DFT results

Formula; Space group; Case; Functional; Remark; Result
NaMgCuF6 (11-20); P312; 7.7 Å thick film; HISS; doubtful: the run may have ended in a false, metastable or unconverged electronic or spin state; largest spin moment on one atom 1.349 μB
Pd6CuAs (100); I4/mmm; 4.0 Å thick film; r2SCAN meta-GGA; -; "mean distance to the nearest neighbour 2.534 Å; distance between the film's outermost nuclei 2.696 Å; shortest distance between two atoms 2.429 Å"
Mo3VSe8; Pmm2; neutral Mo vacancy (site 3 of 3), 24-atom cell; r²SCAN+rVV10; -; density of states within about 0.4 eV of the Fermi level 0.621 states/eV per atom
PtNi3Si5; P3m1; -; r²SCAN+rVV10; -; density of states within about 0.4 eV of the Fermi level 0.274 states/eV per atom
MgVO3; Cmcm; -; GGA-PBEsol; -; bulk modulus 116 GPa
Ti2RuPt5; Pbam; neutral missing titanium atom (V_Ti), periodic cell with 32 atoms; r2SCAN meta-GGA; -; density of states within about 0.4 eV of the Fermi level 0.611 states/eV per atom
VMo3; Fm-3m; (110) surface, 8.7 Å film; HSE06 hybrid DFT; -; work function 4.66 eV
Na3Mg2BiO6; C2/m; neutral Mg vacancy, 36-atom cell; r2SCAN meta-GGA; -; "net spin moment of the cell 2 μB; largest spin moment on one atom 0.299 μB"
Hf2Au2In; P42/mnm; -; HISS; -; density of states within about 0.4 eV of the Fermi level 0.382 states/eV per atom
NiBi2F8; -; substitutional lead impurity at the bismuth site (Pb_Bi) in a sheet, sublattice concentration 1/6; r2SCAN meta-GGA; not the ground state; electron affinity 7.48 eV
Cs3Rb2CuBiSb; R3m; -; r2SCAN meta-GGA; doubtful; hole mass (harmonic mean over directions) 1.164 m_e
Sc3IrGa5; P31m; -; r2SCAN meta-GGA; -; density of states within about 0.4 eV of the Fermi level 0.325 states/eV per atom
Ta2Sn3S2Se8; P3m1; -; SCAN+rVV10; -; density of states within about 0.4 eV of the Fermi level 0.297 states/eV per atom
1T-tantalum disulfide; -; substitutional molybdenum impurity at the tantalum site (Mo_Ta), sublattice concentration 1/9; vdW-DF-cx; doubtful: a reported test of magnetic order or of stability may not show what is said of it; density of states within about 0.4 eV of the Fermi level 0.357 states/eV per atom
K2NbCl2Br4; C2/m; -; TM; doubtful: it includes the strain energy of another functional's geometry; formation energy -1.57 eV/atom
Rb2Ag2GeS4; C2/c; substitutional sodium impurity at the silver site (Na_Ag) (site 1 of 2), sublattice concentration 1/8; HSE06 hybrid DFT; -; "calculated widest gap near the Fermi level 3.015 eV; calculated gap between filled and empty levels 3.015 eV"
Ca2CuN2; I4/mmm; neutral Ca interstitial, 25-atom cell; r2SCAN meta-GGA; -; largest shift of a host atom 0.839 Å
RhCo2Ni (11-20); P3m1; 6.4 Å thick film; HSE06 hybrid DFT; -; magnetic moment 1.48 μB/atom
NbMnAs; P-62m; neutral antisite manganese on the arsenic sublattice (Mn_As) (next to 3 Mn and 6 Nb), periodic cell with 27 atoms; r2SCAN meta-GGA; "not the ground state; doubtful: the cells may be in different spin or electronic states, so their differences needn't come from the stated change"; "density of states within about 0.4 eV of the Fermi level 0.651 states/eV per atom; spin polarisation near the Fermi level 5.67 %; net spin moment of the cell 27.79 μB"
AgGa4Al3 (010); C2/m; 4.3 Å thick film; r²SCAN+SOC; doubtful; density of states within about 0.2 eV of the Fermi level 0.375 states/eV per atom
Zr6Bi2SbO6; Fmmm; -; r2SCAN meta-GGA; -; "density 8.119 g/cm³; mean distance to the nearest neighbour 2.381 Å; lattice constant a 5.302 Å; lattice constant b 11.48 Å; lattice constant c 15.90 Å; mean distance from Bi to its 22 nearest neighbours 3.445 Å"
InSe (indium monoselenide); -; (001)-oriented film, thickness ~9 Å, Al replacing the outermost In atoms; rMS-RPBEl; -; density of states within about 0.2 eV of the Fermi level 0.441 states/eV per atom
Ba2CuO3; Immm; substitutional zinc impurity at the copper site (Zn_Cu), sublattice concentration 1/5; GGA-PBEsol; -; substitution energy -0.75 eV
CdNiF4; -; (010) film, about 10 Å thick ({110} on the underlying tetragonal axes), with H for the outermost F; HSEsol; -; largest spin moment on one atom 1.788 μB